DFT results

When oxygen vacancy with 2 incorporated hydrogen atoms near the interface of amorphous Al2O3 on amorphous InGaZnO4 (within non-crystalline InGaZnO4, 1.5 Å from interface no. 1) is calculated with TASK (remark: one site in one model; shallow levels aren't counted; the passivant doesn't stay bonded at the defect; includes a wider rearrangement of the stack), the stable charge with the Fermi level at the VBM of amorphous InGaZnO4 is 4 e and the stable charge with the Fermi level at the CBM of amorphous InGaZnO4 is 2 e. When V_O–H complex near the a-SiO2/a-InGaZnO4 interface, model 2 (within non-crystalline InGaZnO4, 3.2 Å from interface no. 1) is calculated with HISS (remark: one site in one model; shallow levels aren't counted; the passivant doesn't stay bonded at the defect; includes a wider rearrangement of the stack), the stable charge with the Fermi level at the VBM of amorphous InGaZnO4 is 3 e and the stable charge with the Fermi level at the CBM of amorphous InGaZnO4 is 1 e.